Simulation summary

1. free-standing ZrO$_{2}$ slab (parent phase: polar orthorhombic Pca21, orientation: (001), cation layers: 6), polar axis along c, uptake of 2 H$_{2}$O per face per 27 Å² cell, face polarity as cut: r2SCAN on r2SCAN+rVV10 geometries (remark: the same calculation in r2SCAN+rVV10 missed its lab check; the film left that phase as it relaxed, and what it became depends on the search; rough, as the bare film leaves this phase) mean H$_{2}$O uptake energy per molecule, relative to the adsorbate-free film (negative if downhill) -1.357 eV